First-principles data

- Y2Co2Zn (space group Immm), (100) surface, 8.1 Å film: N12 work function 3.0 eV
- La2SiO5 (space group P21/c), H substituting for O (site 4 of 5), 1 in 40: r²SCAN0 theoretical widest DOS gap near the Fermi level E$_F$ 4.973 eV, theoretical highest occupied to lowest unoccupied eigenvalue gap 2.162 eV, total magnetization of the cell 1 Bohr magnetons, maximum local spin moment 0.134 Bohr magnetons [observed: La2SiO5 (P21/c): optical gap 4.94 eV (undoped, indirect Tauc plot, diffuse reflectance)]
- L12 Co$_3$Ta: r²SCAN+rVV10+SOC density of electronic states g(E) within roughly 0.4 eV on either side of the Fermi level 0.794 states/eV per atom
- Mg2YBiO6 (space group R3), neutral Y-on-Mg antisite (site 1 of 2), 40-atom cell, from the pure elements: SevenNet-l3i5 (machine-learned potential) formation enthalpy -2.6 eV